harmonic transition-state theory on RPBE//rev-vdW-DF2 gives the reaction TiCpCl3* → TiCpCl2* + Cl* on Si-terminated C54-TiSi2(111) precovered with 5.1 I per nm² (1.36 nm² cell) (remark: may be too fast, as any rise to the separated fragments isn't counted; the reactant is unbound in this method, so this means little) a log10 of the forward rate constant in s⁻¹ (200 °C) of 4.0, a log10 of the forward rate constant in s⁻¹ (300 °C) of 5.4 and a log10 of the forward rate constant in s⁻¹ (400 °C) of 6.3. harmonic transition-state theory on optB88-vdW//rev-vdW-DF2 predicts that the elementary step CH₃C(O)O* + O* → CH₂C(O)O* + OH* on Pt(111) (remark: the same calculation in rev-vdW-DF2 missed its lab check on barriers) has a log10 of the forward rate constant in s⁻¹ (200 °C, per site at unit coverages) of -5.8, a log10 of the forward rate constant in s⁻¹ (300 °C, per site at unit coverages) of -2.6, a log10 of the forward rate constant in s⁻¹ (400 °C, per site at unit coverages) of -0.4 and a log10 of the backward rate constant in s⁻¹ (300 °C, per site at unit coverages) of 4.1. harmonic transition-state theory on RPBE//rev-vdW-DF2 predicts that the reaction (CH3)2NNH2* → N(CH3)2* + NH2* on Mo(110) precovered with 3.6 PF3 per nm² (1.12 nm² cell) (remark: may be too fast, as any rise to the separated fragments isn't counted) has a log10 of the forward rate constant in s⁻¹ (200 °C) of 9.5, a log10 of the forward rate constant in s⁻¹ (300 °C) of 10.2 and a log10 of the forward rate constant in s⁻¹ (400 °C) of 10.7. harmonic transition-state theory on r2SCAN+rVV10//rev-vdW-DF2 predicts that CH₂CCH* → CHCCH* + H* on the Mo/Si-terminated (110) surface of tetragonal MoSi₂ (remark: the same calculation in rev-vdW-DF2 missed its lab check on barriers) has a log10 of the forward rate constant in s⁻¹ (200 °C) of 4.8, a log10 of the forward rate constant in s⁻¹ (300 °C) of 6.2, a log10 of the forward rate constant in s⁻¹ (400 °C) of 7.2 and a log10 of the backward rate constant in s⁻¹ (300 °C, per site at unit coverages) of 7.6.